Simulation summary

Task: estimate the DFT (LDA) result for GaLi4Ni5 (P4/m) (remark: doubtful: it includes the strain energy of another functional's geometry).
Answer: E_form 0.01 eV atom⁻¹

Q: What does DFT (PBE) give for Al2NP (P3m1) (-4.5% biaxial strain parallel to (0001), zero out-of-plane strain)?
A: The energy relative to the unstrained structure is 53.76 meV/atom and the mean biaxial stress (tension positive) is -13.81 GPa.